compound	symmetry	functional	incompressibility [GPa]
FeNi2O6Sb	R3	DFT (r2SCAN)	200
CuMo2O8Tm	P2/c	DFT (r2SCAN)	105
Co2In9K	P6/mmm	r2SCAN+rVV10	57
Cs2Pt3Se4	Fmmm	r2SCAN+rVV10	28
SrMg8Zn4	I4/mmm	DFT (r2SCAN)	46
CaLaZn4	Imm2	r2SCAN+rVV10	54
Co2Lu2NP2	C2/m	DFT (r2SCAN)	137
Ta2MnOs	Fm-3m	DFT (r2SCAN)	254